Computed values

Task: estimate the SevenNet-l3i5 (machine-learned potential) result for Sr2PbHfO6 [Fm-3m].
Answer: bulk elastic modulus 132 GPa

Task: estimate the DFT (LDA) result for rhombohedral BFO.
Answer: highest spin moment of any atom 3.538 μB
In experiments on it, the ordered moment is 3.8 μB (for Fe, approximate).

Task: estimate the SevenNet-l3i5 (machine-learned potential) result for an isolated sheet of NbSe2 (niobium diselenide) (on the lattice of MoSe2) (remark: without LO-TO splitting).
Answer: highest optical phonon frequency at Γ 291 cm^-1

Task: estimate the PET-MAD-S 1.6 (machine-learned potential) result for tin lead germanide (SnPb3Ge4) [P3m1, no. 156].
Answer: lowest zone-center optical phonon frequency (negative if imaginary) 16.47 cm^-1